When AlBaFO₄Sr₂ (I4/mcm) (-2.4% biaxial strain parallel to (110), zero out-of-plane strain) is calculated with GGA-PBEsol, the conduction-band effective mass is 1.24 m_e.